Calculated properties

crystal  space group  theory  average DOS within approximately ±0.4 eV of the Fermi level [states/eV per atom]
HfTa<sub>2</sub>Nb<sub>2</sub>C<sub>5</sub>  C2/m  r²SCAN+SOC  0.302